Computed values

- F-doped Σ11 (113)[11̄0] symmetric tilt grain boundary in fcc Cu, one solute atom per 0.85 nm²: r2SCAN (remark: not checked against measurements) ΔE_seg,FS from substitutional bulk Cu, minimum-energy site on either fracture surface, negative if bound -2.79 eV
- Mn-segregated Cu(111)/Ti(0001) coincidence interface, one solute atom per 0.66 nm², matched at 4:3 surface cells, rotated by 30°, Ti strained by -0.6% and -0.6%: r2SCAN (remark: not checked against measurements; an idealized interface, with no sites tried inside the Ti; the conductor would break within itself first) surface segregation energy of the solute at the Ti fracture surface relative to a substitutional site in bulk Cu (negative = favorable) 0.28 eV
- Ti segregant at the Ta-terminated Cu(111)/WC-type TaN(0001) coincidence interface, one solute atom per 0.66 nm², matched at 4:3 surface cells, rotated by 30°, TaN strained by -0.6% and -0.6%: r2SCAN (remark: not checked against measurements; an idealized interface, with no sites tried inside the TaN; the host has moments that may be an artifact; the conductor would break within itself first) solute free-surface segregation energy, Cu fracture surface vs bulk Cu substitutional site (negative if favourable) -0.05 eV
- Ni-segregated Cu(111)/Ru(0001) coincidence interface, one solute atom per 0.72 nm², matched at 13:12 surface cells, rotated by 16.1°, Ru strained by -2.7% and -2.7%: r2SCAN (remark: not checked against measurements; an idealized interface, with no sites tried inside the Ru; the conductor would break within itself first) surface segregation energy of the solute at the Ru fracture surface relative to a substitutional site in bulk Cu (negative = favorable) 0.82 eV
- Hf at the Cu(111)/bcc Ta(110) coincidence interface, one solute atom per 0.78 nm², matched at 14:10 surface cells, rotated by 10.2°, Ta strained by 3.1% and -2.7%: r2SCAN (remark: not checked against measurements; an idealized interface, with no sites tried inside the Ta; the conductor would break within itself first) solute free-surface segregation energy, Cu fracture surface vs bulk Cu substitutional site (negative if favourable) -0.17 eV
- Si at the coincidence heterointerface formed by Ta-terminated trigonal Ta₂N(0001) and Cu(111), one solute atom per 0.72 nm², matched at 13:9 surface cells, rotated by 13.9°, Ta2N strained by -1.2% and -1.2%: r2SCAN (remark: not checked against measurements; an idealized interface, with no sites tried inside the Ta2N; the conductor would break within itself first) solute free-surface segregation energy, Ta₂N fracture surface vs bulk Cu substitutional site (negative if favourable) -0.38 eV
- Cl at the coincidence boundary between Cu (001) and TiN (001), one solute atom per 0.83 nm², matched at 13:9 surface cells, rotated by 33.7°, TiN strained by 1.5% and 1.5%: r2SCAN (remark: not checked against measurements; an idealized interface, with no sites tried inside the TiN; a lower, rearranged form on a fracture surface isn't counted; a lower, rearranged form isn't counted) solute free-surface segregation energy, TiN fracture surface vs bulk Cu substitutional site (negative if favourable) -4.33 eV
- Re at the Cu(111)/β-Si₃N₄(0001) coincidence interface, one solute atom per 0.50 nm², matched at 9:1 surface cells, rotated by 0°, Si3N4 strained by -0.3% and -0.3%: r2SCAN (remark: not checked against measurements; an idealized interface, with no sites tried inside the Si3N4; the conductor would break within itself first; the fracture surfaces are metastable) solute free-surface segregation energy, Cu fracture surface vs bulk Cu substitutional site (negative if favourable) 0.08 eV
- Ti-segregated Cu(111)/3C-SiC(1̄1̄1̄) coincidence interface, C-terminated, one solute atom per 0.72 nm², matched at 13:9 surface cells, rotated by 13.9°, SiC strained by -1.4% and -1.4%: r2SCAN (remark: not checked against measurements; an idealized interface, with no sites tried inside the SiC; includes a transfer of charge that parted faces wouldn't have) solute free-surface segregation energy, SiC fracture surface vs bulk Cu substitutional site (negative if favourable) -3.20 eV